crystal; space group; functional; calculated least direct gap [eV]
rhombohedral Na3GdI3Br3; R3; hybrid DFT (HSE06); 4.39